First-principles data

Task: estimate the r2SCAN+rVV10 result for Sr₅Ge₂N₆ in No. 15.
Answer: minimum energy separation to the next conduction band for states near the CBM 0.91 eV, smallest principal value of the conduction-band effective mass tensor 0.27 m_0, maximum directional electron effective mass 0.36 m_0, energy of the lowest opposite-spin conduction state above the conduction band minimum 0.00 eV, energy separation to the next conduction band at the CBM 1.20 eV and minimum energy spacing between the highest and second-highest valence bands near the band edge 0.00 eV

Task: estimate the r2SCAN+rVV10 result for CaGeSe₂ in No. 166.
Answer: minimum energy separation to the next conduction band for states near the CBM 0.53 eV, smallest principal value of the conduction-band effective mass tensor 0.20 m_0, maximum directional electron effective mass 1.41 m_0, energy of the lowest opposite-spin conduction state above the conduction band minimum 0.00 eV, energy separation to the next conduction band at the CBM 0.60 eV and minimum energy spacing between the highest and second-highest valence bands near the band edge 1.01 eV

Q: What does r2SCAN+rVV10 give for ZnBeSe₂ in No. 122?
A: The minimum energy separation to the next conduction band for states near the CBM is 0.09 eV, the smallest principal value of the conduction-band effective mass tensor is 0.30 m_0, the maximum directional electron effective mass is 0.87 m_0, the energy of the lowest opposite-spin conduction state above the conduction band minimum is 0.00 eV, the energy separation to the next conduction band at the CBM is 0.09 eV and the minimum energy spacing between the highest and second-highest valence bands near the band edge is 0.00 eV.

Task: estimate the r2SCAN+U+rVV10 result for orthorhombic GdCrO₃.
Answer: minimum energy separation to the next conduction band for states near the CBM 0.00 eV, smallest principal value of the conduction-band effective mass tensor 1.26 m_0, maximum directional electron effective mass 1.28 m_0, energy of the lowest opposite-spin conduction state above the conduction band minimum 0.00 eV, energy separation to the next conduction band at the CBM 0.01 eV and minimum energy spacing between the highest and second-highest valence bands near the band edge 0.00 eV